Calculated properties

(011̄2) NiGeO₃ surface in R3̄, #148, O-terminated, with O and NiGe beneath, from the bulk band edges by hybrid DFT (HSE06) => ionization potential (IP) 7.79 eV
barium hafnium sulfide (Ba₅Hf₄S₁₃) in I4/mmm, #139, (001) surface plane, S-terminated, with Ba beneath, from the bulk band edges by r2SCAN+rVV10 => ionization potential (IP) 4.29 eV
cobalt sulfoantimonide (CoSbS) in P2₁3, #198, (110) surface plane, terminated by half a layer of S, with Co beneath, from the bulk band edges by hybrid DFT (HSE06) => ionization potential (IP) 5.49 eV
8H-SiC in P63mc, (10-10) surface, ending in SiC (out of Si3C3) over Si2C2 (out of Si3C3) and Si2C2, from the bulk band edges by DFT (r2SCAN) => ionization potential (IP) 5.97 eV [experimental value: SiC (phase not stated): ionisation energy 6.46 eV (p-type; sum of electron affinity and band gap)]
(210) GeF₃ surface in Fm3̄m, #225, F-terminated, with F and Ge₂F₂ beneath, from the bulk band edges by hybrid DFT (HSE06) => ionization potential (IP) 8.88 eV
(110) ordered ZnSnAs₀.₅P₁.₅ surface in C2, #5, terminated by half a layer of Zn, with As beneath, from the bulk band edges by DFT (r2SCAN) => ionization potential (IP) 4.84 eV
thoreaulite (SnTa₂O₆), (100) surface plane, terminated by half a layer of Sn, with O beneath, from the bulk band edges by DFT (r2SCAN) => ionization potential (IP) 5.25 eV
(001) ordered ZnSe₀.₂S₀.₈ surface in I4̄m2, #119, terminated by half a layer of Zn, with S, Zn, S, Zn and Se beneath, from the bulk band edges by hybrid DFT (HSE06) => ionization potential (IP) 6.08 eV
magnesium iron chromium oxide (MgFeCrO₄) in Imma, #74, (110) surface plane, terminated by half a layer of Mg, with 2 O beneath, from the bulk band edges by r2SCAN+U => ionization potential (IP) 5.10 eV
NaUO₂(BO₃) in Pbcm, #57, (100) surface plane, Na-terminated, with O beneath, from the bulk band edges by hybrid DFT (HSE06) => ionization potential (IP) 7.09 eV
caesium lanthanum sulfate (CsLa(SO₄)₂) in P2₁/c, #14, (101̄) surface plane, terminated by half a layer of O, with half a layer of O, half a layer of O, S, half a layer of O, CsLaO, S, O, O, O, O, O, O, S, CsLaO and 2 O beneath, from the bulk band edges by DFT (r2SCAN) => ionization potential (IP) 7.69 eV
strontium calcium cobalt fluoride (SrCaCoF₇) in Pnma, #62, (010) surface plane, F-terminated, with F and SrCaCoF₃ beneath, from the bulk band edges by r2SCAN+U => ionization potential (IP) 8.82 eV
BaV3O8 in P-1, (102) surface, ending in half a plane of O over O, from the bulk band edges by r2SCAN+U => ionization potential (IP) 6.67 eV
BaTe in Pm-3m, (110) surface, ending in BaTe over BaTe, from the bulk band edges by r2SCAN+rVV10 => ionization potential (IP) 3.94 eV [experimental value: BaTe (cubic, Fm-3m): ionisation energy 4.8 eV (298 K, photoelectric threshold)]
potassium molybdenum bromide (K₃Mo₂Br₉) in P6₃/m, #176, (101̄0) surface plane, terminated by half a layer of KBr, with Br beneath, from the bulk band edges by hybrid DFT (HSE06) => ionization potential (IP) 6.03 eV
(101̄4) kutnohorite CaMn(CO₃)₂ surface, O-terminated, with O and CaMnC₂O₂ beneath, from the bulk band edges by hybrid DFT (HSE06) => ionization potential (IP) 6.65 eV
(110) In₄GeSb₂Te surface in I4̄2m, #121, terminated by half a layer of Sb, with In beneath, from the bulk band edges by r2SCAN+rVV10 => ionization potential (IP) 5.14 eV
Y3BiO7 in P-1, (010) surface, ending in 3 O over Y, from the bulk band edges by DFT (r2SCAN) => ionization potential (IP) 6.33 eV
barium thiocyanate (Ba(SCN)₂) in C2/c, #15, (111̄) surface plane, S-terminated, with C beneath, from the bulk band edges by DFT (r2SCAN) => ionization potential (IP) 6.67 eV
Be2SnGeP4 in I-4, (110) surface, ending in P over BeGe, from the bulk band edges by DFT (r2SCAN) => ionization potential (IP) 5.57 eV
(102) ordered Cu₂Cd₀.₅Zn₀.₅SnS₄ surface in P4̄2m, #111, terminated by half a layer of S, with Cu₂CdSnS₄ beneath, from the bulk band edges by hybrid DFT (HSE06) => ionization potential (IP) 5.97 eV
Ti2Pt2GaBi in I-42d, (101) surface, ending in TiBi over Pt, from the bulk band edges by hybrid DFT (HSE06) => ionization potential (IP) 4.55 eV
calcium nickel nitride (Ca₂NiN₂) in I4/mmm, #139, (001) surface plane, Ca-terminated, with N beneath, from the bulk band edges by hybrid DFT (HSE06) => ionization potential (IP) 3.49 eV
calcium palladium oxide (Ca₂PdO₄) in Pbam, #55, (010) surface plane, Ca-terminated, with O beneath, from the bulk band edges by hybrid DFT (HSE06) => ionization potential (IP) 5.55 eV
calcium copper sulfide (CaCu₂S₂) in P3̄m1, #164, (0001) surface plane, Cu-terminated, with S beneath, from the bulk band edges by hybrid DFT (HSE06) => ionization potential (IP) 5.24 eV
bismuth tantalum oxide (BiTa₃O₉) in P2₁/m, #11, (101̄) surface plane, Bi-terminated, with 2 O beneath, from the bulk band edges by hybrid DFT (HSE06) => ionization potential (IP) 7.22 eV
(101̄) GaSi₃C₃N surface in Pm, #6, C-terminated, with Si beneath, from the bulk band edges by DFT (r2SCAN) => ionization potential (IP) 6.72 eV
thallium chromium oxide (TlCrO₃) in Pnma, #62, (010) surface plane, TlO-terminated, with O beneath, from the bulk band edges by r2SCAN+U => ionization potential (IP) 4.97 eV
Nd-Au-Bi compound Nd₃Au₃Bi₄ in I4̄3d, #220, (110) surface plane, terminated by 2 Bi, with NdAu beneath, from the bulk band edges by r2SCAN+rVV10 (remark: 4f levels left out) => ionization potential (IP) 4.80 eV
(010) LiSrBS₃ surface in Pnma, #62, terminated by half a layer of Li, with S beneath, from the bulk band edges by DFT (r2SCAN) => ionization potential (IP) 5.60 eV
cesium potassium vanadium fluoride (Cs₂KVF₆) in R3̄m, #166, (011̄2) surface plane, KVF₄-terminated, with F beneath, from the bulk band edges by hybrid DFT (HSE06) => ionization potential (IP) 5.10 eV
calcium copper oxide (CaCu₃O₄) in Pm3̄n, #223, (100) surface plane, terminated by half a layer of CaCu₂, with CuO₄ beneath, from the bulk band edges by DFT (r2SCAN) => ionization potential (IP) 2.98 eV